| Formula | Case | Functional | Remark | Lower limit of log10 of the uptake-rate ratio Cu(111)/SiOCH at 150 °C | Lower limit of log10 of the uptake-rate ratio Cu(111)/SiOCH at 250 °C | Lower limit of log10 of the uptake-rate ratio Cu(111)/SiOCH at 350 °C | Upper limit of log10 of the uptake rate on Cu(111) over that on SiOCH at 150 °C | Upper limit of log10 of the uptake rate on Cu(111) over that on SiOCH at 250 °C | Upper limit of log10 of the uptake rate on Cu(111) over that on SiOCH at 350 °C |
|---|---|---|---|---|---|---|---|---|---|
| bare Cu(111) versus methylated amorphous SiO$_{2}$ (a model of SiOCH), with 2.8 Si-CH$_{3}$ and 1.4 OH per nm² | initial uptake of (cyclopentadienyl)trimethoxohafnium with no inhibitor, precursor at 10 Pa | transition-state theory on r²SCAN+rVV10 (no better than guessing on published processes) | this method missed its lab check on sticking probabilities; first steps on ideal surfaces, not a film's selectivity; one patch of a glass that a learned potential made; the limits are for a further step that takes 1 s or no time; the slab may have a lower form; this approach missed its lab check on selectivity | -1.7 | -4.5 | -4.8 | -0.2 | -0.7 | -0.5 |